1. Zn2CoMg (I4/mmm, No. 139): r2SCAN real part of the dielectric function at 633 nm 8.3, imaginary part of the dielectric function at 633 nm 27
2. AlAu3Ca2Ge4 (P-4m2, No. 115): r2SCAN real part of the dielectric function at 633 nm 4.2, imaginary part of the dielectric function at 633 nm 20
3. Remeika phase Sn13Rh4La3: r2SCAN real part of the dielectric function at 633 nm 2.2, imaginary part of the dielectric function at 633 nm 29
4. Y3MgCu2AgIn2 (Amm2): r2SCAN real part of the dielectric function at 633 nm -2.2, imaginary part of the dielectric function at 633 nm 22
5. InRh5Y6 (Immm, No. 71): r2SCAN real part of the dielectric function at 633 nm -3.5, imaginary part of the dielectric function at 633 nm 8.4
6. SnAgY (P6_3mc, No. 186): r2SCAN real part of the dielectric function at 633 nm 11, imaginary part of the dielectric function at 633 nm 35
7. Pd2AcLiGe2 (P-3m1, No. 164): r2SCAN real part of the dielectric function at 633 nm -3.1, imaginary part of the dielectric function at 633 nm 14
8. BaAsTeO6 (P312, No. 149): r2SCAN real part of the dielectric function at 633 nm 4.1, imaginary part of the dielectric function at 633 nm 0.02
9. Al3Ca7N2 (Cmmm, No. 65): r2SCAN real part of the dielectric function at 633 nm 5.5, imaginary part of the dielectric function at 633 nm 9.1
10. InZn2Ag8 (C2/m, No. 12): r2SCAN real part of the dielectric function at 633 nm -16, imaginary part of the dielectric function at 633 nm 5.7
11. Ga5ZnSc6 (Cmmm, No. 65): r2SCAN real part of the dielectric function at 633 nm 0.26, imaginary part of the dielectric function at 633 nm 28
12. Li13Si4 (Pbam, No. 55): r2SCAN real part of the dielectric function at 633 nm 11, imaginary part of the dielectric function at 633 nm 9.7
13. GaAu6Ag5 (Immm, No. 71): r2SCAN real part of the dielectric function at 633 nm -15, imaginary part of the dielectric function at 633 nm 5.2
14. MoTi2B2 (P4/mbm, No. 127): r2SCAN real part of the dielectric function at 633 nm 3.0, imaginary part of the dielectric function at 633 nm 18
15. Sn4PtPdLa2 (Amm2, No. 38): r2SCAN real part of the dielectric function at 633 nm 1.1, imaginary part of the dielectric function at 633 nm 17
16. TiNb2Ir5 (Pbam): r2SCAN real part of the dielectric function at 633 nm 11, imaginary part of the dielectric function at 633 nm 32
17. Ru2YSrSi2 (P4mm, No. 99): r2SCAN real part of the dielectric function at 633 nm 4.5, imaginary part of the dielectric function at 633 nm 13
18. Hg2MgY (Fm-3m, No. 225): r2SCAN real part of the dielectric function at 633 nm -11, imaginary part of the dielectric function at 633 nm 22
19. Al2Au2La (I4/mmm, No. 139): r2SCAN real part of the dielectric function at 633 nm -3.9, imaginary part of the dielectric function at 633 nm 19
20. Y3Se2 (P-3m1, No. 164): r²SCAN+rVV10 real part of the dielectric function at 633 nm -6.1, imaginary part of the dielectric function at 633 nm 12
21. GaNiU (P-62m, No. 189): r2SCAN real part of the dielectric function at 633 nm 2.9, imaginary part of the dielectric function at 633 nm 28
22. Zn4Ca2Sr (Immm, No. 71): r2SCAN real part of the dielectric function at 633 nm -14, imaginary part of the dielectric function at 633 nm 8.7
23. Sn5RhLa3 (P-62m, No. 189): r2SCAN real part of the dielectric function at 633 nm 0.91, imaginary part of the dielectric function at 633 nm 19
24. Rh3Mg2Ge2 (R3m, No. 160): r2SCAN real part of the dielectric function at 633 nm -5.2, imaginary part of the dielectric function at 633 nm 20
25. Ga2Pd3Ni (Ibam, No. 72): r2SCAN real part of the dielectric function at 633 nm -3.0, imaginary part of the dielectric function at 633 nm 18
26. YCu4Si2 (Cmmm): r2SCAN real part of the dielectric function at 633 nm -1.9, imaginary part of the dielectric function at 633 nm 11
27. AgYLa (Cmcm, No. 63): r2SCAN real part of the dielectric function at 633 nm -5.3, imaginary part of the dielectric function at 633 nm 16
28. AgMg3 (P6_3/mmc, No. 194): r2SCAN real part of the dielectric function at 633 nm -21, imaginary part of the dielectric function at 633 nm 15
29. Ni4Sc5Ge6 (Immm, No. 71): r2SCAN real part of the dielectric function at 633 nm 6.3, imaginary part of the dielectric function at 633 nm 22
30. La8NSe4S3 (R-3m, No. 166): r²SCAN+rVV10 real part of the dielectric function at 633 nm -1.9, imaginary part of the dielectric function at 633 nm 2.3
31. NiCoCaB2 (I-4m2, No. 119): r2SCAN real part of the dielectric function at 633 nm -1.4, imaginary part of the dielectric function at 633 nm 14
32. Rh2GaSe4 (Fd-3m, No. 227): r2SCAN real part of the dielectric function at 633 nm 8.8, imaginary part of the dielectric function at 633 nm 12